DFT results

monoclinic Cu3Au5In (Cm)
functional: r²SCAN
remark: doubtful: it includes the strain energy of another functional's geometry
ΔE_mix vs. C2/m Au8In and C2/m Cu8In: -34.63 meV/atom